Computed values

crystal & space group & functional & result \\
\hline
Bi2BrCeO4 & P4/mmm, No. 123 & r2SCAN+U & size of the spin moment per cerium atom with spin-orbit interaction included 0.78 μ_B \\
Mg2NpO6Zn & R3, No. 146 & DFT (r2SCAN) & size of the spin moment per neptunium atom with spin-orbit interaction included 0.96 μ_B; total m_s (with SOC) 0.95 μB per formula unit \\
CeOsGeH2 & Cmcm & DFT (r2SCAN) & size of the spin moment per cerium atom with spin-orbit interaction included 0.74 μ_B; total m_s (with SOC) 0.74 μB per formula unit \\
AcCa2O6U & R3, No. 146 & r2SCAN+U & size of the spin moment per uranium atom with spin-orbit interaction included 0.85 μ_B; total m_s (with SOC) 0.94 μB per formula unit \\
C8H24MnN2Se10Sn4 & I-4, No. 82 & r2SCAN+rVV10 & size of the spin moment per manganese atom with spin-orbit interaction included 4.27 μ_B \\
GdRbTe2 & R-3m, No. 166 & r2SCAN+rVV10 & size of the spin moment per gadolinium atom with spin-orbit interaction included 7.00 μ_B \\
AlFeHfPt & F-43m, No. 216 & DFT (r2SCAN) & size of the spin moment per iron atom with spin-orbit interaction included 1.93 μ_B \\
CoFe4Ta & F-43m, No. 216 & DFT (r2SCAN) & size of the spin moment per tantalum atom with spin-orbit interaction included 0.64 μ_B; size of the spin moment per iron atom with spin-orbit interaction included 2.44 μ_B; size of the spin moment per cobalt atom with spin-orbit interaction included 1.95 μ_B; total m_s (with SOC) 10.26 μB per formula unit \\